r²SCAN run on Pt6TiSc (space group P4/mmm) finished: Sc 3d projected DOS at the Fermi level (states/eV per Sc atom) = 0.065, Ti 3d projected DOS at the Fermi level (states/eV per Ti atom) = 0.14, Pt 5d projected DOS at the Fermi level (states/eV per Pt atom) = 0.51